{"formula": "B₇AlN₄P₄", "sg": "P3m1, trigonal", "xc": "r2SCAN-L", "ΔEf [eV per atom]": -0.44}
{"formula": "Eu₂O₂Se", "sg": "P3̄m1, trigonal", "case": "-1% axial strain in the [112̄0] direction", "xc": "r2SCAN", "remark": "without LO-TO splitting", "highest-frequency Γ mode without LO–TO splitting [1/cm]": 405}
{"formula": "Mg2PN3", "sg": "Cmc21", "case": "+1% uniaxial strain along [001], other dimensions held", "xc": "r2SCAN", "strain energy [meV/atom]": 0.698, "axial stress under uniaxial loading (tensile positive) [GPa]": 2.062}
{"formula": "CsRbK2I4", "sg": "P2/m", "case": "at 4 GPa", "xc": "r2SCAN", "volume per atom [Å3/atom]": 40.1}
{"formula": "Ti₄NbCo₃", "sg": "P4/mmm, tetragonal", "xc": "PET-OMat-S (machine-learned potential)", "lowest optical phonon frequency at Γ (imaginary shown as negative) [1/cm]": 74.78}
{"formula": "CuNi₅B₆", "sg": "Cm, monoclinic", "xc": "PET-OMat-S (machine-learned potential)", "Voigt–Reuss–Hill shear modulus [GPa]": 66.98, "VRH-averaged elastic modulus E [GPa]": 179.6, "Hill-averaged Poisson ratio": 0.340, "longitudinal wave velocity of the polycrystalline aggregate [km/s]": 6.517, "transverse sound velocity vt of the polycrystalline aggregate [km/s]": 3.206, "Debye temperature ΘD from the average sound velocity [K]": 516.0}
{"formula": "ZrSn₂SSe₅", "sg": "P3m1, trigonal", "xc": "rVV10", "elastic stiffness c33 [GPa]": 36.43, "elastic stiffness c44 [GPa]": 9.25, "Hill-averaged Poisson ratio": 0.271}
{"formula": "calcium titanate", "sg": "Imma, orthorhombic", "xc": "HISS", "calculated band gap [eV]": 4.47, "measured": "CaTiO3 (perovskite, Pnma): band gap 3.5 eV (approximate)"}